* ZnSnAsP (Cc), neutral O interstitial, 32-atom cell, from the pure elements: DFT (PBEsol) formation energy E_f -1.45 eV
* rhombohedral C3 Ga4 (R-3m, No. 166), V_C^{0} center (6-fold site), 28-atom supercell, C-rich conditions: DFT (PBEsol) formation energy E_f 0.20 eV
* tetragonal C1 N2 Nb4 (I-4m2, No. 119), N_i^{0} center, vs. pure elements, 35 atoms/cell: r2SCAN+SOC (remark: doubtful: it includes the strain energy of another functional's geometry) formation energy E_f -1.69 eV
* orthorhombic Ca1 Si1 Sr1 (Pnma, No. 62), V_Si^{0} center, vs. pure elements, 24 atoms/cell: DFT (PBEsol) formation energy E_f 2.51 eV